WGeSi (I4mm), As substituting for Si, 1 in 9 by PBE -> density of states within about 0.4 eV of the Fermi level 0.217 states/eV per atom
ordered Sb2S1.5Te1.5 (P1, no. 1) by PBE+D3(BJ) -> lattice constant a 4.074 Å, lattice constant b 7.047 Å, lattice constant c 9.895 Å
monoclinic In2Ge2O7, (110) face, 15.7 Å film by HSE06@PBE -> calculated band gap 3.4 eV; vs experiment: bulk In2Ge2O7 (C2/m): band gap = 4.43 eV
NiAs-type CrSb (P63/mmc), (10-10) surface, 6.8 Å film by r2SCAN+rVV10 (remark: doubtful: it includes the strain energy of another functional's geometry) -> surface energy 1.2 J/m2
TiNiSi (P4/nmm, no. 129), (100) face, 3.6 Å film by MACE-MPA-0 (machine-learned potential) -> surface energy 2.2 J/m2
ScGaAlInO6 (R3, no. 146) by LDA -> hole mass (harmonic mean over directions) 1.632 m_e, shear modulus (Hill average) 91.07 GPa, Young's modulus (Hill average) 236.9 GPa, elastic constant C11 373.1 GPa, elastic constant C12 183.0 GPa, elastic constant C13 116.2 GPa
WC-type VN (P-6m2, no. 187) by PBE -> formation energy -1.2 eV/atom; vs experiment: VN (Fm-3m): formation enthalpy = -52 kcal/mol (298 K)
TiSi2TaC4 (P3m1, no. 156), substitutional vanadium impurity at the Ti site, 1 in 4 by RPBE (remark: doubtful: it includes the strain energy of another functional's geometry) -> substitution energy 0.8 eV